Q: What does SCAN+rVV10 give for a neutral vacancy on the Al sublattice (site 4 of 5) in intermetallic La2AgAl7 in P4mm, No. 99 (periodic cell with 40 atoms)?
A: The density of states within about 0.4 eV of the Fermi level is 0.325 states/eV per atom.

Q: What does DFT-LDA give for CaY2In9 in P4/mmm?
A: The density of states within about 0.4 eV of the Fermi level is 0.474 states/eV per atom.

Task: estimate the HSE12 result for a neutral vacancy on the La sublattice (next to 1 Ir) in intermetallic La5IrGa2 in Pbam, No. 55 (periodic cell with 32 atoms).
Answer: density of states within about 0.4 eV of the Fermi level 0.666 states/eV per atom

Task: estimate the r²SCAN+SOC result for the hafnium nickel silicide HfNi2Si2 in I4/mmm, No. 139.
Answer: density of states within about 0.4 eV of the Fermi level 0.525 states/eV per atom

Task: estimate the N12 result for the titanium tantalum niobium oxide Ti2TaNbO8 in Cm, No. 8.
Answer: density of states within about 0.4 eV of the Fermi level 0.614 states/eV per atom

Task: estimate the r²SCAN+SOC result for As at the Ge position in barium rhodium germanide BaRh3Ge2 in P6/mmm, No. 191 (1/12 substitution).
Answer: density of states within about 0.4 eV of the Fermi level 0.332 states/eV per atom

Task: estimate the r2SCAN meta-GGA result for neutral Si on the Fe site (14-fold site) in BFe6Si2 in P31m, No. 157 (periodic cell with 27 atoms).
Answer: density of states within about 0.4 eV of the Fermi level 0.425 states/eV per atom, spin polarisation near the Fermi level -58.31 %, net spin moment of the cell 34.98 μB and largest spin moment on one atom 2.436 μB

Q: What does HSE06 hybrid DFT give for Sn at the As position in As3Sb3Sc10 in P-62m, No. 189 (1/6 substitution)?
A: The density of states within about 0.4 eV of the Fermi level is 0.583 states/eV per atom.

Q: What does GGA-PBEsol give for Sb at the Sn position (next to 3 In, 4 Ni and 2 Rh) in intermetallic RhNi5In3Sn3 in Pmm2, No. 25 (1/6 substitution)?
A: The density of states within about 0.4 eV of the Fermi level is 0.522 states/eV per atom.

Task: estimate the r2SCAN meta-GGA result for Sb at the Mo position in CGaMo2 MAX phase (1/16 substitution).
Answer: density of states within about 0.4 eV of the Fermi level 0.572 states/eV per atom

Task: estimate the SOGGA result for neutral Al on the Ga site in intermetallic BaZnGa2Al in I-4m2, No. 119 (periodic cell with 25 atoms).
Answer: density of states within about 0.4 eV of the Fermi level 0.346 states/eV per atom

Task: estimate the GFN1-xTB (tight binding) result for Pb substituting for Ti in Ti2WMoSe8 in Imm2 (1 in 4).
Answer: density of states within about 0.4 eV of the Fermi level 0.665 states/eV per atom

Q: What does BEEF-vdW give for Bi at the Sc position (site 1 of 3) in yttrium scandium sulfide Y3Sc5S8 in R-3m, No. 166 (1/10 substitution)?
A: The density of states within about 0.4 eV of the Fermi level is 0.469 states/eV per atom.

Q: What does WC give for Ni at the Co position in cobalt palladium silicide CoPd3Si4 in Pm, No. 6 (1/4 substitution)?
A: The density of states within about 0.4 eV of the Fermi level is 0.278 states/eV per atom.

Q: What does r2SCAN meta-GGA give for TaB2 in P-3m1?
A: The density of states within about 0.4 eV of the Fermi level is 0.324 states/eV per atom.

Q: What does HSE06 hybrid DFT give for Sn at the Al position (site 2 of 3) in intermetallic MoAl5 in P6322, No. 182 (1/30 substitution)?
A: The density of states within about 0.4 eV of the Fermi level is 0.161 states/eV per atom.